When the (5 5 -1) face of cubic rhodium (space group Fm-3m) (vicinal to (110), no surface reconstruction) is calculated with RPBE on rescaled PBEsol geometries (remark: not checked against measurements), the E_surf is 2.12 J/m2.
When solid C9H27Ge3P (SMILES [CH3][Ge]([CH3])([CH3])[P]([Ge]([CH3])([CH3])[CH3])[Ge]([CH3])([CH3])[CH3]) (molecular solid, P21/c, 4 f.u. per primitive cell, assumed isostructural with the silicon analogue) is calculated with r2SCAN-D4//rev-vdW-DF2 (remark: the same calculation in rev-vdW-DF2 missed its lab check on differences between like compounds), the enthalpy change on sublimation at 298 K is 78.0 kJ mol⁻¹.
When a Si atom (bonded to 4 O at 1.59 to 1.65 Å; 1.7 Å from the defect's centre; 0.3 Å into the amorphous SiO2 from the interface) at an O vacancy (charge +2; 1.9 Å into the amorphous SiO2 from the interface) in a stack of o-Hf0.5Zr0.5O2(100) on a-SiO2 is calculated with r2SCAN ΔSCF on HSE06 geometries (remark: atoms' shifts narrowly missed their lab check; one small model of the interface; the alloy is an ordered stand-in; includes a wider rearrangement of the stack; atoms move off their sites; the defect has rebonded away from its first site; the frozen core made Si's shifts 12% too large in test molecules), the ΔBE (Si 2p, same atom, with defect minus without) is -0.35 eV.
We ran HISS on Ti on Ga's site with added H near the interface of amorphous Al2O3 on β-Ga2O3(-201) (2.3 Å into the β-Ga2O3 from interface 1) (remark: one site in one model; a metastable level in HSE06; its depth differs with its charge; not checked against measurements) and found that its ε(0/-1) above the β-Ga2O3 valence band maximum is 4.31 eV.